DFT results

## Ta2WCN2 (space group P3m1), neutral N vacancy (next to 3 Ta and 3 W), 24-atom cell
GGA-PBEsol results
density of states within about 0.4 eV of the Fermi level: 0.330 states/eV per atom

## CoPdSi (space group P4/nmm), neutral Si-on-Pd antisite, 24-atom cell
HSE06 hybrid DFT results
density of states within about 0.4 eV of the Fermi level: 0.303 states/eV per atom

## LaRh2PtB (space group P2/m)
GGA-PBEsol results
density of states within about 0.4 eV of the Fermi level: 0.239 states/eV per atom

## Y2CoZn (space group Fm-3m, No. 225)
r2SCAN meta-GGA results
density of states within about 0.4 eV of the Fermi level: 0.680 states/eV per atom

## W3VS7Te (space group P1, No. 1), Sb substitutional on W (next to 6 S), 1/6 substitution
r2SCAN+SOC results
density of states within about 0.4 eV of the Fermi level: 0.242 states/eV per atom

## Sc2Pt8As (space group P4/mmm, No. 123), Ge substitutional on As, 1/4 substitution
GGA-PBEsol results
density of states within about 0.4 eV of the Fermi level: 0.429 states/eV per atom

## Hf2V3Co (space group R-3m, No. 166), neutral Hf-on-vanadium antisite, 24 atoms per supercell
GGA-PBEsol results
density of states within about 0.4 eV of the Fermi level: 1.032 states/eV per atom

## Co6BSiGe (space group P-6, No. 174)
r2SCAN meta-GGA results
density of states within about 0.4 eV of the Fermi level: 0.783 states/eV per atom
spin polarisation near the Fermi level: -68.53 %
largest spin moment on one atom: 1.326 μB

## MgZr4Cu (space group P4/mmm, No. 123), neutral Zr-on-Cu antisite, 24 atoms per supercell
HSE06 hybrid DFT results
density of states within about 0.4 eV of the Fermi level: 0.755 states/eV per atom

## MoCoSi (space group Pnma, No. 62)
GGA-PBEsol results
density of states within about 0.4 eV of the Fermi level: 0.824 states/eV per atom

## Ge2SbS3 (space group P-1, No. 2), neutral vacant Ge site (3-fold site), 36 atoms per supercell
DFT-LDA results
density of states within about 0.4 eV of the Fermi level: 0.238 states/eV per atom

## Nb2W3Si3C8 (space group P3m1), In substituting for Nb (site 1 of 2), 12.5% In
GGA-PBEsol results
density of states within about 0.4 eV of the Fermi level: 0.441 states/eV per atom

## K2TiSnO6 (space group P4mm, No. 99), Zr substitutional on Ti, 1/4 substitution
r2SCAN+rVV10 results
density of states within about 0.4 eV of the Fermi level: 0.456 states/eV per atom
spin polarisation near the Fermi level: -74.52 %
net spin moment of the cell: 7.996 μB
largest spin moment on one atom: 0.578 μB

## Zr8CN7 (space group P4/mmm, No. 123), neutral vacant N site (site 3 of 4), 32 atoms per supercell
GGA-PBEsol results
density of states within about 0.4 eV of the Fermi level: 0.326 states/eV per atom

## Y5Ir2Sb (space group Fmmm), neutral Y vacancy (3-fold site), 32-atom cell
r2SCAN meta-GGA results
density of states within about 0.4 eV of the Fermi level: 0.792 states/eV per atom

## LaRh6Ge4 (space group P-6m2, No. 187), Si substitutional on Ge (9-fold site), 25% Si-doped
optB88-vdW results
density of states within about 0.4 eV of the Fermi level: 0.395 states/eV per atom